Calculated properties

monoclinic HfO₂ (space group #14), Ta–In defect pair (Ta_{Hf}–In_{Hf}), charge +1, spin 1/2, about C1 symmetry, nucleus: In with 7 O at 2.11 to 2.37 Å, part of the defect, 2.2 Å from the atom with the most spin by DD-PBE0 on HSE06 geometries (remark: the isotropic part lacks core polarization) → isotropic hyperfine coupling constant a_iso for ¹¹⁵In -66.9 MHz, ¹¹⁵In anisotropic HF coupling A_aniso (A∥ = A_iso + 2A_aniso) -1.63 MHz